Calculated properties

rhombohedral P3SeTe3Y8 [R-3m, no. 166] by r2SCAN+rVV10 => V/N 26.6 Å³/atom